F-terminated m-HfO2(-111) (18.3 F nm⁻²), reaction Hf(NH2)3* + F* → Hf vacancy + HfF(NH2)3(g) at a top Hf atom (originally bonded to 6 F; already out on the surface, 6.3 Å from its lattice site), 1.31 nm² cell of a rebuilt version of the surface
functional: RPBE//r²SCAN+rVV10
remark: not checked against measurements; the surface has many rebuilt forms, and lower ones may exist; the surface is metastable, as it has a lower form
E_des of the etch product: 0.76 eV

α-AlF3(01-12) decorated with a single added AlF3 unit, reaction Al(CH3COO)* + 2 F* → AlF2(CH3COO)(g) at the added Al atom (originally bonded to 5 F), 1.92 nm² supercell
functional: HSE06-D3(BJ)//r²SCAN+rVV10
remark: not checked against measurements; a state may be metastable
E_des of the etch product: 3.20 eV